Computed values

| Formula | Symmetry | Case | Method | Result | experimental value |
|---|---|---|---|---|---|
| rutile MgF2 | - | - | DFT-r2SCAN | density 3.18 g/cm^3; energy above the convex hull of competing phases -3803 meV per atom; atomization energy per atom 4.99 eV/atom | density = 3.15 g/cm³ (sellaite, given as specific gravity), cohesive energy = 4.91 eV per atom (heats of formation) |
| Bi2 La2 O7 Sc2 Sr3 | I4/mmm | - | DFT-r2SCAN | density 6.11 g/cm^3; energy above the convex hull of competing phases 11 meV per atom; atomization energy per atom 5.87 eV/atom; N(E_F) 0.10 per eV per atom | - |
| Ni2 Te1 | Pnma | - | DFT-r2SCAN | density 8.98 g/cm^3; atomization energy per atom 3.91 eV/atom; N(E_F) 0.563 per eV per atom | - |
| Sc2Os3Si | P63/mmc | - | DFT-r2SCAN | density 11.89 g/cm^3; energy above the convex hull of competing phases 106 meV per atom; atomization energy per atom 6.73 eV/atom; N(E_F) 0.74 per eV per atom | - |
| RbNa(N3)2 | Pnma | - | r2SCAN+rVV10 | density 2.10 g/cm^3; energy above the convex hull of competing phases 58 meV per atom; atomization energy per atom 3.99 eV/atom | - |
| Al2 Ca3 Cu2 Nd1 O10 | P2_1 | - | DFT-r2SCAN | density 4.63 g/cm^3; energy above the convex hull of competing phases 51 meV per atom; N(E_F) 0.09 per eV per atom | - |
| Ba3 Ca1 Pd3 Si20 | Pm-3n | - | DFT-r2SCAN | density 4.02 g/cm^3; energy above the convex hull of competing phases 23 meV per atom; atomization energy per atom 4.55 eV/atom; N(E_F) 0.30 per eV per atom | - |
| As2 Sn1 | Pnma | - | DFT-r2SCAN | density 5.52 g/cm^3; energy above the convex hull of competing phases 15 meV per atom; atomization energy per atom 3.04 eV/atom | - |
| Ca1 Cu2 H6 Na1 | Fm-3m | - | DFT-r2SCAN | density 3.70 g/cm^3; energy above the convex hull of competing phases 15 meV per atom; atomization energy per atom 2.75 eV/atom; N(E_F) 0.10 per eV per atom | - |
| Ge3 O12 Pb4 Ti1 | R-3m | - | DFT-r2SCAN | density 9.26 g/cm^3; atomization energy per atom 4.83 eV/atom | - |
| LiRu7N | Amm2 | - | DFT-r2SCAN | density 10.75 g/cm^3; energy above the convex hull of competing phases 63 meV per atom; atomization energy per atom 5.65 eV/atom; N(E_F) 0.71 per eV per atom | - |
| Be3Te5 | P42/mmc | - | r2SCAN+rVV10 | density 5.30 g/cm^3; atomization energy per atom 3.30 eV/atom | - |
| F2 V1 | Pnma | - | r2SCAN+U | density 3.85 g/cm^3; energy above the convex hull of competing phases 55 meV per atom | F2 V1 (P42/mnm): density = 3.96 g/cm³ (293 K) |
| Ag6 Au5 Ca4 La3 Mg5 Te7 | P4mm | - | DFT-PBEsol | density 7.37 g/cm^3; energy above the convex hull of competing phases 46 meV per atom; N(E_F) 0.28 per eV per atom | - |
| Al6 P6 Pb1 S24 Te2 | P1 | - | r2SCAN+rVV10 | density 2.62 g/cm^3; energy above the convex hull of competing phases 51 meV per atom; atomization energy per atom 3.84 eV/atom | - |
| SrSn2As2 | R-3m | - | DFT-r2SCAN | density 5.62 g/cm^3; energy above the convex hull of competing phases -20 meV per atom; atomization energy per atom 3.44 eV/atom; N(E_F) 0.01 per eV per atom | - |
| Fe1 O4 W1 | P2/c | - | DFT-r2SCAN | density 6.84 g/cm^3; energy above the convex hull of competing phases 58 meV per atom; atomization energy per atom 5.99 eV/atom; N(E_F) 0.15 per eV per atom | density = 7.51 g/cm³ (ferberite, natural mineral) |
| Cs1 Ga6 Sb7 | P2_1 | - | r2SCAN+rVV10 | density 5.35 g/cm^3; energy above the convex hull of competing phases 10 meV per atom; atomization energy per atom 3.02 eV/atom | - |
| In2 Ni3 Se2 | R-3m | - | DFT-PBEsol | density 8.06 g/cm^3; energy above the convex hull of competing phases -37 meV per atom; N(E_F) 0.58 per eV per atom | - |
| Pb2 Pt3 S2 | R-3m | - | DFT-r2SCAN | density 11.54 g/cm^3; energy above the convex hull of competing phases 54 meV per atom; N(E_F) 0.10 per eV per atom | - |
| Cu3 O4 V1 | C2 | - | r2SCAN+U | density 5.42 g/cm^3 | - |
| S4 Se2 Si1 W2 | P-3m1 | - | optB86b-vdW | density 6.66 g/cm^3; energy above the convex hull of competing phases 47 meV per atom | - |
| Cu3 In7 | Im-3m | - | DFT-r2SCAN | density 7.89 g/cm^3; energy above the convex hull of competing phases 67 meV per atom; atomization energy per atom 2.85 eV/atom; N(E_F) 0.37 per eV per atom | - |
| Nb3 Si2 V3 | R32 | - | DFT-r2SCAN | density 6.85 g/cm^3; atomization energy per atom 5.74 eV/atom; N(E_F) 0.853 per eV per atom | - |
| Al1 Ga1 I4 | C2/c | - | DFT-r2SCAN | density 3.93 g/cm^3; atomization energy per atom 2.51 eV/atom | - |
| Ac2MnO4 | P42/ncm | - | DFT-r2SCAN | density 8.69 g/cm^3; energy above the convex hull of competing phases 72 meV per atom; atomization energy per atom 6.17 eV/atom | - |
| Al1 Cs1 Fe1 H6 | C2/m | spin polarization neglected | r2SCAN+rVV10 | density 2.94 g/cm^3; atomization energy per atom 2.83 eV/atom | - |
| Al1 Co4 Cu5 O10 | R-3m | - | r2SCAN+U | density 6.23 g/cm^3; energy above the convex hull of competing phases 2 meV per atom | - |
| La2 Se1 Sn1 | P4/mmm | - | r2SCAN+rVV10 | density 6.17 g/cm^3; energy above the convex hull of competing phases 20 meV per atom; atomization energy per atom 5.23 eV/atom; N(E_F) 0.20 per eV per atom | - |
| In1 O3 Ta1 | Fd-3m | - | r2SCANh | density 7.75 g/cm^3; energy above the convex hull of competing phases 68 meV per atom | - |
| Lu2S3 | R-3c | - | DFT-r2SCAN | density 6.21 g/cm^3; energy above the convex hull of competing phases 14 meV per atom; atomization energy per atom 5.79 eV/atom | density = 6.26 g/cm³ (corundum) |
| Bi1 Ca1 Hf1 Ni2 Sb1 | P-4m2 | - | DFT-r2SCAN | density 8.98 g/cm^3; energy above the convex hull of competing phases 50 meV per atom; atomization energy per atom 4.42 eV/atom | - |